DFT (r2SCAN) gives CaIrPtSi₂ (100) (P4/nmm, no. 129) (8.2 Å thin film) a surface energy σ of 1.58 J m-2.